First-principles data

Formula  Case  Method  Remark  Result
wurtzite-type Al₀.₆₇Sc₀.₃₃N(0001) capacitor with Ti-terminated TiN(111) electrodes at zero bias  thickness: 10 cation planes, alloy ordering: zigzag chains of the minority cation, electrodes: B1 TiN strained to the film, model: abrupt, single-domain, interface: the one P points away from  r2SCAN+rVV10  not checked against measurements; the electrode is strained by up to 5.6%  areal density of N(film)–Ti(electrode) contacts 25.3 per nm²; length of the shortest contact between nitrogen in the film and titanium in the electrode 2.22 Å; ⟨d⟩ of N(film)–Ti(electrode) contacts 2.30 Å; areal density of Al(film)–Ti(electrode) contacts 14.5 per nm²; length of the shortest contact between aluminum in the film and titanium in the electrode 2.63 Å; ⟨d⟩ of Al(film)–Ti(electrode) contacts 2.87 Å
wurtzite-type GaN(0001) capacitor with Ti-terminated TiN(111) electrodes at zero bias  8 cation planes thick, rock-salt TiN strained to fit the film, abrupt single-domain model, at the interface that the polarization points toward  r2SCAN+rVV10  not checked against measurements; the electrode is strained by up to 6.6%; the film reconstructed here  areal density of N(film)–Ti(electrode) contacts 34.2 per nm²; length of the shortest contact between nitrogen in the film and titanium in the electrode 2.30 Å; ⟨d⟩ of N(film)–Ti(electrode) contacts 2.31 Å; areal density of Ga(film)–Ti(electrode) contacts 34.2 per nm²; length of the shortest contact between gallium in the film and titanium in the electrode 3.02 Å; ⟨d⟩ of Ga(film)–Ti(electrode) contacts 3.02 Å